When Ti7F27 (C2) is calculated with r2SCANh, the theoretical band gap is 1.87 eV.
We ran DFT (r2SCAN) on Ca5MgSn3 (Imm2) and found that its cell volume per atom is 34.1 A^3/atom.
When Li2MnCrS4 (Pc) is calculated with DFT-PBE, the max. atomic moment is 3.79 μ_B, the net magnetization is 0.00 T and the magnetic energy difference ΔE = E_other − E_FM (lowest-energy other order) is -39 meV per magnetic atom.
We ran r2SCAN+U on Ag3V2F14 (P3) and found that its cell volume per atom is 15.9 A^3/atom.
When Sr3Fe2O7 (I4/mmm) is calculated with DFT (r2SCAN), the rigidity modulus is 81 GPa and the E is 203 GPa.
We ran hybrid DFT (HSE06) on KNaFeO(PO4) (P21/m) and found that its cell volume per atom is 16.2 A^3/atom.
We ran DFT (r2SCAN) on KIF6 (R3) and found that its cell volume per atom is 16.5 A^3/atom.
We ran DFT (r2SCAN) on Mg2Sc3SbO9 (P3) and found that its magnetic moment is 0.00 Bohr magnetons per atom.
When RbCuUS3 (Cmcm) is calculated with DFT (r2SCAN), the ΔH_f is -1.51 eV atom⁻¹.
When LiScZrO4 (Pnma) is calculated with DFT (r2SCAN), the magnetic moment is 0.00 Bohr magnetons per atom.
We ran r2SCAN+U on Ba2Co2O5 (Ama2) and found that its theoretical band gap is 2.09 eV.
We ran DFT (r2SCAN) on LiSiB (F-43m) and found that its cell volume per atom is 11.1 A^3/atom.
We ran r2SCAN+rVV10 on K2MoBr6 (P4/mnc) and found that its max. atomic moment is 1.48 μ_B, its net magnetization is 0.00 T and its magnetic energy difference ΔE = E_other − E_FM (lowest-energy other order) is -7 meV per magnetic atom.
We ran DFT (r2SCAN) on TiVIr3Zn (P4/nmm) and found that its bulk elastic modulus is 251 GPa.
We ran DFT (r2SCAN) on CmAu2Ge2 (P21/m) and found that its cell volume per atom is 20.4 A^3/atom.
When NaBeP (P4/nmm) is calculated with a fit to the RPA's screening (on r2SCAN's bands), the inverse screening length is 1.20 Å⁻¹.
When Cs2Pb2S3 (R-3m) is calculated with hybrid DFT (HSE06), the theoretical band gap is 1.32 eV.
We ran hybrid DFT (HSE06) on Ba6ZrO8 (Fm-3m) and found that its ΔH_f is -2.81 eV atom⁻¹.
We ran r2SCAN+U on Cu2NiTiO4 (P2/m) and found that its mass density is 5.51 g/cm^3 and its energy above the convex hull of competing phases is 11 meV per atom. Experimentally, Cu2NiTiO4 (CuFeO2 type, R-3m) has a density of 5.48 g/cm³ (X-ray density).
We ran hybrid DFT (HSE06) on K4NaTe3 (I4/m) and found that its theoretical band gap is 0.83 eV.
We ran r2SCAN+rVV10 on KNaBiAs (P21/c) and found that its rigidity modulus is 9 GPa and its E is 23 GPa.
We ran DFT-PBE on Ca3Tm2S5 (R-3m) and found that its ΔH_f is -2.07 eV atom⁻¹.
We ran DFT (r2SCAN) on Sr2ZnSi3 (Fmmm) and found that its cell volume per atom is 23.1 A^3/atom.
We ran DFT (r2SCAN) on BaRhPdAs2 (I-4m2) and found that its cell volume per atom is 22.2 A^3/atom.